DFT results

1. hydroxylated (001)-oriented monoclinic ZrO2 with 7.5 bridging OH nm⁻², plus 7.5 adsorbed HF nm⁻², in-plane supercell area: 1.07 nm2: r2SCAN+rVV10 (remark: a rebuilt layer, which a real surface needn't reach; from a provisional projection) initial-state average ICOHP of the back bonds to Zr left unbroken, for surface O that gains 1 added H neighbours -5.42 eV, avg. ICOHP (O–Zr back bonds, intact), after modification, surface O bound to 1 added H -3.33 eV